DFT results

compound, symmetry, system, method, remark, result
Zr5CN4, Immm, "neutral Zr vacancy (site 3 of 3), 30-atom cell, from the pure elements", r2SCAN, -, formation energy 4.21 eV
WPt3, Pmmn, "(100) surface, 9.1 Å film", MS-PBEl, doubtful: it includes the strain energy of another functional's geometry, surface energy 2.13 J/m2
monoclinic MgZnSi₂O₆, "C2/c, monoclinic", -, SevenNet-l3i5 (machine-learned potential), -, bulk modulus 87 GPa
InGeI3, Cmcm, "(110) surface, 12.4 Å film", vdW-DF3-opt1, "doubtful: the cells may differ in a second way, such as a distortion that only some of them made, so their differences needn't come from the stated change", electron affinity 4.01 eV
tetragonal Pt₂CuAl, "P4/mmm, tetragonal", "scandium substitutional on copper (Sc_Cu), 1 of 8 replaced", SG4, -, density of states within about 0.4 eV of the Fermi level 0.260 states/eV per atom
Ir3RhIn4, I4/mmm, "neutral Rh-on-In antisite, 32-atom cell", PBEsol, -, density of states within about 0.4 eV of the Fermi level 0.564 states/eV per atom
monoclinic TiSn₂S₂Se₄, "C2/m, monoclinic", "two-dimensional crystal, 2L", HSE06+D3, -, calculated band gap 0.69 eV
tetragonal CoPd₂ (001), "I4/mmm, tetragonal", film 16.6 angstroms in thickness, MEAM (force field), -, surface energy 1.87 J/m2
trigonal MgCd₂ZnSe₄, "P3m1, trigonal", "phosphorus substitutional on selenium (P_Se) (next to 3 Mg and 1 Zn), 1 of 16 replaced", HLE17, "doubtful: the moment doesn't fit the electron count, so bands are partly filled on this k-mesh", net spin moment of the cell 0.820 μB; largest spin moment on one atom 0.292 μB
tetragonal Nb₇Au, "P4/mmm, tetragonal", "tantalum substitutional on niobium (Ta_Nb) (site 3 of 3), 1 of 28 replaced", HSE06, -, density of states within about 0.4 eV of the Fermi level 0.666 states/eV per atom
tetragonal Sr₄BiTe₂Br (100), "I4/mmm, tetragonal", film 16.4 angstroms in thickness, HSE06, -, mean distance to the nearest neighbour 3.273 Å; distance between the film's outermost nuclei 13.55 Å; shortest distance between two atoms 3.197 Å
orthorhombic RbAlS₂ (110), "Ama2, orthorhombic", film 7.8 angstroms in thickness, HSE06, -, surface energy 0.55 J/m2
K2TlInAu4I8, P222, -, WC, -, volume 34.4 Å³/atom
tetragonal MgAu₅As, "P4/mmm, tetragonal", "neutral vacancy on the arsenic sublattice (V_As), 28-atom cell, chemical potentials of the pure elements", HSE06, doubtful: it includes the strain energy of another functional's geometry, formation energy -0.04 eV
MgZrPdZn, F-43m, "(110) surface, 13.7 Å film", WC, doubtful: it includes the strain energy of another functional's geometry, surface energy 1.77 J/m2
trigonal SrRu₂O₆ (112̄0), "P3̄1m, trigonal", film 5.2 angstroms in thickness, r2SCAN, -, mean distance to the nearest neighbour 1.878 Å; distance between the film's outermost nuclei 4.561 Å; shortest distance between two atoms 1.728 Å